Simulation summary

Compound; Symmetry; Case; Theory; Remark; Defect formation enthalpy ΔHf [eV]
Ca₂Pd₃Sb₂; #12; neutral V_Sb center, 28-atom cell, from the pure elements; HSE06; doubtful: it includes the strain energy of another functional's geometry; 2.05
CrPd₁₄Te; #123; neutral V_Pd center (site 3 of 5), 32-atom cell, from the pure elements; HSE06; doubtful: it includes the strain energy of another functional's geometry; 1.50
SnGe₂Si₄; #44; neutral V_Si center (site 7 of 8), 28-atom cell, from the pure elements; HSE06; doubtful: it includes the strain energy of another functional's geometry; 2.69
Pb₆S₂Se₃Te; #164; neutral V_S center, 36-atom cell, from the pure elements; r2SCAN+SOC; doubtful: it includes the strain energy of another functional's geometry; 2.04
YAg₅Al₇; #5; neutral V_Ag center (next to 4 Ag and 6 Al), 26-atom cell, from the pure elements; PBEsol; -; 0.81
Pb₇Se₄Te₃; #8; neutral Teᵢ center, 42-atom cell, from the pure elements; r2SCAN; -; 2.08
NbW₂SnS₈; #156; neutral V_W center (site 2 of 2), 36-atom cell, from the pure elements; rVV10; -; 4.31
Cd₃Hg₃SeTe₅; #1; neutral V_Cd center (site 3 of 3), 24-atom cell, from the pure elements; PET-OMat-S (machine-learned potential); -; 2.25
ordered Cd₀.₂Zn₀.₈Te; #82; neutral V_Zn center, 30-atom cell, from the pure elements; LDA; doubtful: it includes the strain energy of another functional's geometry; 2.51
KNa2Au3P2; R-3m; neutral K-on-Au antisite, 32-atom cell, from the pure elements; PET-OMat-S+D3(BJ) (machine-learned potential); -; 1.50
BaHgSnS4; Ama2; neutral Hg interstitial, 28-atom cell, from the pure elements; r2SCAN+D3(BJ)-ATM; doubtful: the cells may differ in a second way, such as a distortion that only some of them made, so their differences needn't come from the stated change; 0.49
Ti₃CoAl₈; #10; neutral Co_Ti center (next to 10 Al and 2 Co), 24-atom cell, from the pure elements; LDA; doubtful: it includes the strain energy of another functional's geometry; 1.38
Mg₂Au₉Ag; #123; neutral Agᵢ center, 48-atom cell, from the pure elements; PBEsol; -; 3.56
Ge3Si3N8; Cc; neutral Ge vacancy (site 1 of 3), 28-atom cell, from the pure elements; r2SCAN; -; 7.73
ZrP₂O₆F₂; #147; neutral V_F center, 33-atom cell, from the pure elements; HSE06+D3(BJ); doubtful: it includes the strain energy of another functional's geometry; 5.47
V₂CoNiSi₂; #166; neutral Si_Ni center, 24-atom cell, from the pure elements; MACE-MPA-0 (machine-learned potential); doubtful: it relaxed to a cell whose proportions differ from the given one's by over 8%; -0.48
BaRhIrSn₂; #129; neutral Sn_Rh center, 30-atom cell, from the pure elements; MS-PBEl; doubtful: it includes the strain energy of another functional's geometry; 0.87
perovskite CsCaH₃; #221; neutral V_Ca center, 40-atom cell, from the pure elements; PBEsol; -; 7.03
In₅GaP₃As₃; #8; neutral Ga_P center (site 1 of 3), 36-atom cell, from the pure elements; PET-OMAD-S (machine-learned potential); -; 1.97
Zr₂Ti₃CrN₆; #38; neutral V_N center (site 5 of 6), 24-atom cell, from the pure elements; MACE-MPA-0 (machine-learned potential); -; 2.53
Ni₃CuAl₄; #229; neutral V_Ni center, 32-atom cell, from the pure elements; PBEsol; -; 1.33
Pd3Se2; R32; neutral Pd-on-Se antisite, 45-atom cell, Pd-rich; r2SCAN; -; 1.88
Ca2Pd3Ag; P63/mmc; neutral Ag vacancy, 36-atom cell, from the pure elements; PET-OMAD-S (machine-learned potential); -; 1.15
ordered InSe₀.₇₅S₀.₂₅; #156; neutral Hᵢ center, 32-atom cell, from the pure elements; LDA; doubtful: it includes the strain energy of another functional's geometry; 1.11